Simulation summary

At the GGA-PBEsol level, the band of the N-H stretch of weakly hydrogen-bonded NH bonded to two Si (mixed with the antisymmetric N-H stretch of weakly hydrogen-bonded NH2 bonded to Hf and Si; one mode per cell) at the reacting site after the step N-H* + Hf(NMe2)4 → N-Hf(NMe2)3* + HNMe2 on β-Si3N4(0001) (NH2: 6.0 nm⁻², NH: 6.0 nm⁻²) (supercell cross-section 1.5 nm²) (remark: not checked against measurements; the product may have lower forms) shows an infrared intensity (per cell, field normal to the surface) of 5.0 km/mol.

According to r²SCAN+rVV10, the band of the antisymmetric Si-C stretch of CH3 bonded to Si (mixed with the rock of CH3 bonded to Si; 2 modes per cell) at the reacting site before the step SiMe3* → SiMe2* + Me* (earlier: SiMe3(NMe2) dissociates at its bond to NMe2) on bare Al(111) (1.1 nm² cell) (remark: not checked against measurements) has an infrared intensity (per cell, field normal to the surface) of 1.3 km/mol.

According to rev-vdW-DF2, the band of the antisymmetric W-C stretch of C bonded to O and three W (mixed with the skeletal bend at C bonded to O and three W; the lower in wavenumber of 2 such; one mode per cell) at the reacting site after the step Mo(CO)6 → Mo(CO)5* + CO* on adsorbate-free W(110) (supercell cross-section 1.1 nm²) (remark: not checked against measurements; the product may have lower forms) has an infrared intensity (per cell, field normal to the surface) of 0.1 km/mol.

At the rev-vdW-DF2 level, the band of the symmetric Ge-Cl stretch of Cl bonded to Ge (mixed with the Ge-Si stretch of Si bonded to Ge and three Si; motion of the slab's own bonds; one mode per cell) at the reacting site after the step GeCl4(g) → GeCl3* + Cl* (at two bonded surface atoms (bare Si and bare Si)) on (110)-oriented silicon with hydrogen surface termination outside the reaction site (supercell cross-section 1.3 nm²) (remark: not checked against measurements; the product may have lower forms; less sure, as it couples to atoms that were held) shows an infrared intensity (per cell, field normal to the surface) of 6.6 km/mol.

At the rev-vdW-DF2 level, the band of the antisymmetric Hf-O stretch of O bonded to three Hf (mixed with the antisymmetric Hf-O stretch of O bonded to two Hf; skeletal bend at Hf bonded to seven O; one mode per cell) at the reacting site after the step HfCl3* → HfCl2* + Cl* (earlier: HfCl4 dissociates at its bond to Cl) on bare monoclinic HfO2(-111) (1.3 nm² cell) (remark: not checked against measurements; the product may have lower forms; less sure, as it couples to atoms that were held) shows an infrared intensity (per cell, field normal to the surface) of 1.9 km/mol.

At the rev-vdW-DF2 level, the band of the O-H stretch of hydrogen-bonded OH bonded to Si (the lower in wavenumber of 2 such; one mode per cell) at the reacting site after the step O-SiMe3* + SiH2(NEt2)2 → O-SiH2(NEt2)* + SiMe3(NEt2) (earlier: SiMe3(NMe2) binds at O-H and loses NMe2 as HNMe2) on α-cristobalite SiO2(101) with 4.9 single silanols per nm² (1.6 nm² cell) (remark: not checked against measurements; the product may have lower forms) shows an infrared intensity (per cell, field normal to the surface) of 670 km/mol.

According to rev-vdW-DF2, the band of the C-H stretch of CH3 bonded to Ga and Mo (the lower in wavenumber of 2 such; one mode per cell) at the reacting site after the step GaMe3 → GaMe2* + Me* on adsorbate-free Mo(110) (supercell cross-section 1.1 nm²) (remark: not checked against measurements; the product may have lower forms) has an infrared intensity (per cell, field normal to the surface) of 0.5 km/mol.

According to GGA-PBEsol, the band of the skeletal bend at C bonded to three C and N (mixed with the rock of CH3 bonded to C; the highest in wavenumber of 3 such; one mode per cell) at the reacting site before the step O-H* + O-SiH2(NHtBu)* → (O)2SiH2* + tBuNH2 (earlier: SiH2(NHtBu)2 binds at O-H and loses NHtBu as tBuNH2) on InGaZnO4 (amorphous, surface OH: 6.9 nm⁻²) (supercell cross-section 1.2 nm²) (remark: not checked against measurements; one small patch, and a learned potential made the glass) has an infrared intensity (per cell, field normal to the surface) of 0.0 km/mol.